Calculations on thermal ALD of Rh on Rh(111) using RhH(PF3)4 and HCHO (doses: 10 Pa for 2 s then 100 Pa for 10 s, with 5 s purges) with a mean-field microkinetic model on rev-vdW-DF2 (worse than guessing on published processes) (remark: this model missed its lab check; self-limited growth, with solid C favoured; the precursor alone deposits more if its residues can form a compound; growth that counts as self-limited may still rise with the dose) yield a net Rh growth per cycle at 200 °C of 1.1 atoms/nm².